First-principles data

Within DFT (PBEsol), Ag2Cr2S6Sb(010) (C2/m, monoclinic) (16.1-Å-thick slab) is found to have a specific surface energy of 0.55 J m⁻².

Within HSE06 hybrid DFT, Rh2SnTi(100) (I4/mmm, tetragonal) (4.1-Å-thick slab) (remark: doubtful: it includes the strain energy of another functional's geometry) is found to have a specific surface energy of 2.02 J m⁻².

Within DFT (PBEsol), Ni2H (P-3m1) is found to have a magnetization M of 0.09 μB/atom.

Within r2SCAN+D3(BJ), a nanosheet of HfSe2TaTe2 (Cm, monoclinic) (1 layer thick) is found to have a mean NN distance of 2.681 Å, a thickness excluding van der Waals radii of 3.399 Å, a lattice constant a of 3.717 Å and a unit-cell edge length b of 6.447 Å.

Ag3Ca2Sc (P4/mmm, tetragonal) was studied in r2SCAN meta-GGA, where its DOS near E_F (about ±0.4 eV) equals 0.692 states/eV per atom.

Pb substituting for Bi in Cs2InBiI6 (R-3) (1 in 4) was studied in r2SCAN+rVV10+SOC (remark: doubtful: it includes the strain energy of another functional's geometry), where its energy of substitution equals -0.87 eV.

Within r2SCAN meta-GGA, InPd4Sb3 (Imm2, orthorhombic) is found to have a DOS near E_F (about ±0.2 eV) of 0.422 states/eV per atom.

Within HSE06 hybrid DFT, BaAg2VS4 (I222) is found to have a magnetization M of 0.12 μB/atom.

A neutral indium-site vacancy (V_{In}) in AlInS3 (P63/mmc, hexagonal) (30 atoms/cell) was studied in r2SCAN meta-GGA, where its net spin magnetic moment per cell equals 2.964 Bohr magnetons and its maximum atom-resolved spin moment equals 0.340 Bohr magnetons.

Within WC, a neutral Cu vacancy (4-fold site) in covellite CuS (P63/mmc) (36-atom cell, S-rich) (remark: doubtful: it includes the strain energy of another functional's geometry) is found to have a defect formation energy of 0.55 eV.

Within DFT-LDA, C8MoSi7 (I-4m2, tetragonal) is found to have a DOS near E_F (about ±0.4 eV) of 0.270 states/eV per atom and a maximum atom-resolved spin moment of 0.000 Bohr magnetons.

The (100) surface of Ti2Nb3Ru5 (C2/m) (12.9 Å film) was studied in HSE06 hybrid DFT, where its WF equals 4.06 eV.